[PBEsol on rescaled r²SCAN geometries] one additional Cl atom incorporated in an amorphous W64B20N16 matrix, mean over cells, most stable site half filled in equilibrium with ideal Cl2 gas (remark: not checked against measurements; a most stable site has a host atom moved to another place, and a lower one may have been missed; a learned potential made the glass): base-10 logarithm of the gas pressure in bar at 25 °C = 30.6, base-10 logarithm of the gas pressure in bar at 100 °C = 26.3, base-10 logarithm of the gas pressure in bar at 400 °C = 18.7
[HSE06 on r²SCAN geometries] a-InGaO (In:Ga = 1:2), O atom (bonded to 3 Ga; 2.68 Å from the defect) at interstitial H (charge -1; as H on metal; nearest metals In at 1.7 Å, In at 2.3 Å, Ga at 3.0 Å, In at 3.1 Å and Ga at 3.1 Å) (remark: such values missed their lab check; a learned potential made the glass; usually not the lowest form at this charge): oxygen-17 quadrupolar coupling C_Q = 4.68 MHz
[DFT-HSE06] tetragonal GeO2, Al substitutional on Ge paired with an Al substitutional on Ge (Al_Ge–Al_Ge), charge 0, spin 1, about Cs symmetry, nucleus: O with 1 Ge at 1.97 Å and 2 Al at 1.98 to 2.02 Å, with the most spin: ¹⁷O A-tensor eigenvalue of smallest magnitude = 35.9 MHz, ¹⁷O A-tensor eigenvalue of intermediate magnitude = 37.7 MHz, ¹⁷O principal hyperfine coupling constant (largest in magnitude) = -155 MHz, core contribution to the ¹⁷O Fermi contact term = 54.4 MHz
[DFT-r2SCAN] amorphous In-Ga-Zn oxide (In:Ga:Zn = 2:1:2), Ga atom (bonded to 4 O; 3.65 Å from the defect) at interstitial H (charge -1; as H on metal; nearest metals Ga at 1.7 Å, In at 1.8 Å, Zn at 3.0 Å, In at 3.0 Å and Zn at 3.1 Å) (remark: such values missed their lab check; a learned potential made the glass; usually not the lowest form at this charge; includes a lasting rearrangement of the glass): ⁷¹Ga C_Q = -4.7 MHz, electric field gradient asymmetry parameter = 0.62